Simulation summary

r2SCAN+rVV10 gives Au(110) [Fm-3m]/InGaAs2(100) [P-4m2] [zincblende (110)] a closest atomic contact across the interface of 2.46 angstrom and a dipole-induced potential shift at the interface of 0.466 eV.

r2SCAN+rVV10 predicts that Mo2N(101) [I4_1/amd]/CuAlO2(11-20) [P6_3/mmc] has a closest atomic contact across the interface of 1.99 angstrom and a dipole-induced potential shift at the interface of -0.127 eV.

r2SCAN+rVV10 predicts that Au(111) [Fm-3m]/Mg2Sn(111) [Fm-3m] has a closest atomic contact across the interface of 2.56 angstrom and a dipole-induced potential shift at the interface of 2.05 eV.

r2SCAN+rVV10 predicts that BaSi2O5(100) [Pnma]/Si(111) [Fd-3m] has a closest atomic contact across the interface of 3.39 angstrom.

r2SCAN+rVV10 gives Cu(100) [Fm-3m]/Ag2ZnSnS4(001) [I-42m] a closest atomic contact across the interface of 2.24 angstrom and a dipole-induced potential shift at the interface of 0.0519 eV.

r2SCAN+rVV10 predicts that Ir(111) [Fm-3m]/Nd2O2S(0001) [P-3m1] has a closest atomic contact across the interface of 2.12 angstrom and a dipole-induced potential shift at the interface of 1.72 eV.

r2SCAN+rVV10 gives Fm-3m Ag(110) on I-42d ZnSnAs2(100), fit 3 a closest atomic contact across the interface of 2.59 angstrom and a dipole-induced potential shift at the interface of 0.193 eV.

r2SCAN+rVV10 gives SrTl(100) [Pm-3m]/ScAlCO(11-20) [R-3m] a closest atomic contact across the interface of 2.39 angstrom and a dipole-induced potential shift at the interface of 0.610 eV.

r2SCAN+rVV10 predicts that MoSi2(110) [I4/mmm]/NaYS2(0001) [R-3m] has a closest atomic contact across the interface of 2.83 angstrom and a dipole-induced potential shift at the interface of 1.31 eV.

r2SCAN+rVV10 gives P63/mmc NiSb(0001) on I4/mmm BaO2(110), fit 4 a closest atomic contact across the interface of 1.75 angstrom and a dipole-induced potential shift at the interface of 3.14 eV.

r2SCAN+rVV10 predicts that Im-3m W(110) on C2/m Ca3V2O8(11-2) has a closest atomic contact across the interface of 2.00 angstrom and a dipole-induced potential shift at the interface of 1.34 eV.

r2SCAN+rVV10 gives R-3m Sb(0001) on F-43m InAs(111)A a closest atomic contact across the interface of 2.99 angstrom and a dipole-induced potential shift at the interface of -0.0742 eV.